DFT results

Task: estimate the rev-vdW-DF2 result for gamma-nitrogen (N).
Answer: density 1.06 g/cm³ and energy above competing phases -47 meV/atom
In experiments on N2 (solid), the density is 1.026 g/cm³ (solid nitrogen, cryogenic).

Q: What does G0W0 from r2SCAN give for BiIn2Se in I4_1/amd, #141?
A: The lifetime of electrons at 2 eV by G0W0 is 10.5 fs, the inelastic mean free path of electrons at 2 eV by G0W0 is 6.4 nm, the inelastic mean free path of electrons at 5 eV by G0W0 is 2.3 nm, the lifetime of holes at 2 eV by G0W0 is 7.5 fs and the inelastic mean free path of holes at 2 eV by G0W0 is 3.9 nm.

Q: What does r2SCAN meta-GGA give for the (001) surface of RuBe3 in Pmmn?
A: The work function is 4.75 eV.

Q: What does r2SCAN meta-GGA give for the NRe2W(0001) surface in P-6m2, #187?
A: The work function is 5.75 eV.

Q: What does HSE06 hybrid DFT give for Sr2PbTi4SnO12 in Imm2?
A: The computed band gap is 2.84 eV.

Task: estimate the strained cells' levels (r2SCAN, without spin-orbit coupling) result for Hg2W3MoSe8 in P-3m1 (temperature: 600, bands: hse06, carriers: electrons, doping: 19).
Answer: electrons' deformation potential 1.6 eV

Q: What does Boltzmann equation in the hybrid HSE06 give for Cu2GeMgO4 in P2/m, #10 (temperature: 300)?
A: The mean lattice thermal conductivity at 300 K by the Boltzmann equation in HSE06 is 26.58 W/(m K), the lattice thermal conductivity in its worst direction at 300 K by the Boltzmann equation in HSE06 is 16.25 W/(m K), the ratio of the best direction's lattice thermal conductivity to the worst's at 300 K by the Boltzmann equation in HSE06 is 2.62, the mean width of the phonons, as a share of their frequency, at 300 K by the Boltzmann equation in HSE06 is 1.21 % and the share of the lattice thermal conductivity that is tunnelling between modes at 300 K by the Boltzmann equation in HSE06 is 1.11 %.

Task: estimate the r2SCAN meta-GGA result for B2NbV in Amm2, #38.
Answer: bulk modulus 275 GPa

Q: What does r2SCAN meta-GGA give for the GaS3Sc(010) surface in Cc, #9?
A: The surface energy is 0.43 J/m².

Task: estimate the phonons alone in PBEsol, with the spins held in order, at 300 K result for Mn2Co4GeSi in R-3m.
Answer: phonon-limited mean free path of electrons at 300 K 12.3 nm and phonon-limited resistivity at 300 K 11.46 μΩ cm

Q: What does r2SCAN meta-GGA give for ordered Cd0.5Zn0.5O in P3m1, #156?
A: The bulk modulus is 131 GPa.

Task: estimate the r2SCAN meta-GGA result for Ca2CrHf4O24Si3V2 in C2, #5.
Answer: density 4.35 g/cm³, energy above competing phases 76 meV/atom and cohesive energy 6.56 eV/atom

Q: What does G0W0 from r2SCAN (with r2SCAN's spin-orbit coupling added) give for ordered Sn0.5Ge0.5S in P2_1, #4?
A: The computed least direct gap by G0W0 with spin-orbit coupling is 2.27 eV and the computed excess of the least direct gap over the band gap by G0W0 with spin-orbit coupling is 0.08 eV.

Q: What does HSE06 hybrid DFT give for RbInTe2 in I4/mcm?
A: The net magnetic moment is 0.00 μB per atom.

Task: estimate the r2SCAN meta-GGA result for Sc3Nb7Al2 in P4/mmm.
Answer: net magnetic moment 0.00 μB per atom

Task: estimate the DFT (PBEsol) result for AlOs2Ti in Fm-3m, #225.
Answer: computed band gap 0.00 eV